Calculated properties

We ran r2SCAN+U on the nickel indium fluoride NiInF6 [P-1] (element: Li) and found that its mean potential for lithium intercalation is 5.91 V and its Li intercalation capacity is 91 mAh/g.